Simulation summary

With r2SCAN+rVV10 shifted to the HSE06 gap, we obtain for K2CaZr(C2O4)4·8H2O (I-4, no. 82) a refractive index for 589 nm light polarised normal to the c axis of 1.59 and a nc(589 nm) of 1.58.